Nb₃CN₂ [Amm2] by vdW-DF2 -> electronic DOS in a window of about ±0.2 eV centered on the Fermi energy 0.281 states/eV per atom
Cs₄AuCuAs₂ [C2/m] by PBEsol+D3(BJ) -> E_form -0.45 eV/atom
HgBr₃ [C2] by HSE06 (remark: doubtful: it relaxed to a cell whose proportions differ from the given one's by over 8%) -> calculated minimum direct band gap 3.245 eV
As₂S₂Se [R3̄m], on the lattice of Sb2S2Se by HSE06+D3 (remark: without LO-TO splitting) -> top zone-centre optical mode 276 1/cm